{"formula": "ordered Sc0.5In0.5N (110)", "sg": "P4/mmm, tetragonal", "case": "slab thickness = 9.1 Å", "xc": "PBEsol", "electron affinity [eV]": 3.79}
{"formula": "BiSbSe3", "sg": "R3m", "case": "sheet, 2 layers", "xc": "r2SCAN+rVV10", "remark": "doubtful", "electron affinity [eV]": 4.92}
{"formula": "Nb1 O5 Ta1 (010)", "sg": "Cm, monoclinic", "case": "slab thickness = 5.8 Å", "xc": "PBE", "electron affinity [eV]": 3.72}
{"formula": "La3 Lu1 O6 (010)", "sg": "Cm, monoclinic", "case": "slab thickness = 3.8 Å", "xc": "HSE06", "electron affinity [eV]": 1.15}